## Rh-on-Rh(111) thermal ALD (precursor: Rh(acac)(CO)₂, first co-reactant: O₂, second co-reactant: NH₃), doses: 10 Pa for 2 s then 100 Pa for 10 s then 100 Pa for 10 s, with 5 s purges, acac: acetylacetonate
a mean-field microkinetic model on optB88-vdW//rev-vdW-DF2 (worse than guessing on published processes) results
remark: this model missed its lab check; depends on steps whose barriers are unknown; the model has no sink for the precursor's carbon, so any that stays limits growth; unlimited, CVD-like growth from an endless supply of gas, with solid C favoured
net Rh loading per cycle at T = 300 °C: 26 atoms/nm²
net Rh loading per cycle at T = 400 °C: 510 atoms/nm²